Simulation summary

With PET-MAD-S 1.6 (machine-learned potential), we obtain for wurtzite InSb (+2% biaxial strain parallel to (10$\bar{1}$0), zero out-of-plane strain) a lowest optical phonon at the zone centre (negative if imaginary) of 36.30 cm⁻¹. With SevenNet-0 (machine-learned potential), we obtain for Ce2 Nb1 O8 V1 [I$\bar{4}$] a lowest optical phonon at the zone centre (negative if imaginary) of 36.13 cm⁻¹.